{"compound": "indium gallium aluminum nitride (In2Ga3Al3N8)", "space_group": "#6", "method": "DFT-PBE", "calculated bandgap energy [eV]": 1.52}
{"compound": "Bi2O2BrCl", "space_group": "#74", "system": "ultrathin sheet, 1 layer", "method": "r2SCAN+D3(BJ)", "ionization potential [eV]": 7.59}
{"compound": "WGeSi", "space_group": "#107", "system": "(110) surface plane, 4.6 Å film", "method": "DFT-PBE", "remark": "doubtful: it includes the strain energy of another functional's geometry", "surface energy per unit area [J m⁻²]": 1.84}
{"compound": "monoclinic lanthanum tantalate", "system": "(001) surface plane, 3.8 Å film", "method": "revPBE", "ionization potential [eV]": 5.75}
{"compound": "Zn8Se2Te3S3", "space_group": "#6", "method": "DFT (r2SCAN)", "V/N [A^3/atom]": 23.4}
{"compound": "cobalt nickel silicide (Co2NiSi6)", "space_group": "#164", "method": "MACE-MPA-0 (machine-learned potential)", "V/N [A^3/atom]": 13.1}
{"compound": "Ti5C2N3", "space_group": "#12", "system": "tungsten substituting for titanium (next to 4 C and 2 N), 1 in 15", "method": "PET-OMat-S (machine-learned potential)", "substitutional energy [eV]": 2.15}
{"compound": "scandium gallium oxide (ScGaO3)", "space_group": "#161", "method": "r2SCAN+rVV10", "V/N [A^3/atom]": 10.6}
{"compound": "GeSi5N8", "space_group": "#166", "system": "oxygen substituting for nitrogen (next to 4 Si), 1 in 16", "method": "DFT-PBEsol", "calculated largest gap near E_F [eV]": 2.109, "calculated HOMO-LUMO energy gap ΔE_HL [eV]": 0.000}
{"compound": "SnSiS4", "space_group": "#115", "system": "neutral vacant silicon site, 24-atom cell, from the pure elements", "method": "rVV10", "remark": "doubtful", "defect formation energy [eV]": 4.74}
{"compound": "GeBiSbTe4", "space_group": "Pm", "method": "RPBE", "remark": "doubtful: it includes the strain energy of another functional's geometry", "formation energy [eV/atom]": -0.12}
{"compound": "CoTi", "space_group": "Pm-3m", "system": "(110) surface, 12.5 Å film", "method": "DFT-PBEsol", "remark": "doubtful", "workfunction [eV]": 4.16}